According to optB88-vdW//r²SCAN+rVV10, the reaction MoCl5 → MoCl4* + Cl* at a full inhibitor layer of butyl(dimethylamino)dimethylsilane (bound by SiMe2(nBu)(NMe2) → SiC8H20N* + ½ H2; 2.0 per nm²), less one molecule per cell, on clean W(110) (supercell area of 1.48 nm²) (remark: not checked against measurements; other bonds change too) has an energy of the adsorbed products relative to the separated reactants of -6.23 eV.
At the RPBE//rev-vdW-DF2 level, the reaction Al(dmap)Cl* → Al(dmap)* + Cl* on Al-terminated θ-CuAl2(001) (dmap: 1-dimethylamino-2-propoxide) (remark: this method puts whole depositions too far uphill) shows a reaction energy at infinite separation of the adsorbed species of 0.33 eV.
At the r²SCAN+rVV10//rev-vdW-DF2 level, the reaction cyclo[CCHCHCHCHCH]* → CHCHCHCHCHC* on Si-terminated tetragonal MoSi2(112) (remark: not checked against measurements) shows a reaction energy at infinite separation of the adsorbed species of 0.70 eV.
At the HSE06-D3(BJ)//r²SCAN+rVV10 level, the reaction SiH2Cl* + H* → SiH2* + HCl(g) (elimination from an adsorbed fragment; the group's Cl leaves with the other site's H, and its Si atom bonds to that site) at neighbouring atoms of two dimers in one row (Ge-SiH2Cl and Ge-H) on 2×1-reconstructed Si(001), otherwise H-terminated (surface supercell of 2.36 nm²) (remark: not checked against measurements) shows a reaction energy to the separated products of 1.85 eV, a reaction energy to the adsorbed products, before desorption of 1.60 eV and a product desorption energy of 0.25 eV.